crystal; space group; method; result
Sr2InGaSe5 (strontium indium gallium selenide); Cmc21; r2SCAN+rVV10; "elastic stiffness C44 21.9 GPa; elastic stiffness C55 33.2 GPa; elastic stiffness C66 26.3 GPa"
MnV(P2O7)2; P1; r2SCAN+U; "elastic stiffness C11 162 GPa; elastic stiffness C12 42.8 GPa; elastic stiffness C13 30.0 GPa; elastic stiffness C22 104 GPa; elastic stiffness C23 50.3 GPa; elastic stiffness C33 96.2 GPa"
Y4Sc2C3S3; C2/c; r2SCAN; "elastic stiffness C11 225 GPa; elastic stiffness C12 64.4 GPa; elastic stiffness C13 53.1 GPa; elastic stiffness C22 226 GPa; elastic stiffness C23 52.4 GPa; elastic stiffness C33 242 GPa"
BaPt2Zn3; Cmcm; r2SCAN; "elastic stiffness C11 112 GPa; elastic stiffness C12 71.4 GPa; elastic stiffness C13 46.7 GPa; elastic stiffness C22 136 GPa; elastic stiffness C23 78.4 GPa; elastic stiffness C33 197 GPa"
Cr(PO4)F; C2/c; r2SCAN+U; "elastic stiffness C44 19.0 GPa; elastic stiffness C55 81.7 GPa; elastic stiffness C66 49.4 GPa; elastic stiffness C15 17.4 GPa; elastic stiffness C25 15.7 GPa; elastic stiffness C35 -11.3 GPa"
CrPd6Au5; P2/m; r2SCAN; elastic stiffness C46 25.2 GPa
BiCo4O8 (bismuth cobalt oxide); C2/m; r2SCAN+U; elastic stiffness C46 -8.0 GPa
Na2In2SeS3; C2; r2SCAN+rVV10; "elastic stiffness C11 43.2 GPa; elastic stiffness C12 28.3 GPa; elastic stiffness C13 22.7 GPa; elastic stiffness C22 62.9 GPa; elastic stiffness C23 28.9 GPa; elastic stiffness C33 58.4 GPa"
C18H12F4I2N2; P-1; r2SCAN+rVV10; "elastic stiffness C11 25.3 GPa; elastic stiffness C12 23.4 GPa; elastic stiffness C13 11.2 GPa; elastic stiffness C22 26.7 GPa; elastic stiffness C23 12.0 GPa; elastic stiffness C33 19.4 GPa"
Cd2BeO3 (cadmium beryllium oxide); Cmc21; r2SCAN; "elastic stiffness C11 203 GPa; elastic stiffness C12 112 GPa; elastic stiffness C13 102 GPa; elastic stiffness C22 200 GPa; elastic stiffness C23 117 GPa; elastic stiffness C33 181 GPa"
SrLa2O4 (strontium lanthanum oxide); Cmcm; r2SCAN; "elastic stiffness C44 52.3 GPa; elastic stiffness C55 3.4 GPa; elastic stiffness C66 27.0 GPa"
intermetallic LaHfPt2Al; I-4m2; r2SCAN; "elastic stiffness C11 150 GPa; elastic stiffness C12 117 GPa; elastic stiffness C13 105 GPa; elastic stiffness C33 178 GPa; elastic stiffness C44 25.6 GPa; elastic stiffness C66 41.1 GPa"